Cu₃Nb (space group #123) | DFT-PBEsol | formation energy: 0.05 eV/atom
CoLa₂Sn (space group #160) | vdW-DF | formation energy: -0.18 eV/atom
Al₂La₂Se (space group #166) | mBEEF | formation energy: -1.20 eV/atom
Al₈Au₃Pt (space group #221) | rMS-RPBEl | formation energy: -0.62 eV/atom
In₃Ni₂Zr (space group #191) | r²SCAN+rVV10 | formation energy: -0.07 eV/atom
BeTe₂Zn (space group #122) | PET-OMat-S+D3(BJ) (machine-learned potential) | formation energy: -0.35 eV/atom
Co2ZnSi2 (space group P4/mbm) | SCAN+rVV10 (remark: doubtful: it includes the strain energy of another functional's geometry) | formation energy: -0.25 eV/atom
CdPb₃Te₄ (space group #25) | PET-OMat-S (machine-learned potential) | formation energy: -0.37 eV/atom
CaSb₂Sr₂ (space group #36) | DFT (r2SCAN) | formation energy: -1.24 eV/atom
GaPtV (space group #216) | DFT-PBEsol | formation energy: -0.44 eV/atom
SrMgCo2Si2 (space group P-3m1) | r²SCAN+rVV10 | formation energy: -0.35 eV/atom
C₂N₄TaZr₅ (space group #187) | DFT (r2SCAN) | formation energy: -1.44 eV/atom